Computed values

Crystal, System, Functional, Remark, ⁷¹Ga quadrupolar coupling constant C_Q [MHz], Electric field gradient asymmetry parameter
amorphous InGaZnO4 of low density (5.53 g/cm³), "Ga atom (bonded to 4 O; 2.64 Å from the defect) at interstitial H (charge -1; as H on metal; nearest metals Ga at 1.6 Å, In at 2.5 Å, In at 2.5 Å, Zn at 2.6 Å and Ga at 2.6 Å)", r2SCAN, such values missed their lab check; a learned potential made the glass; usually not the lowest form at this charge, 19.3, 0.88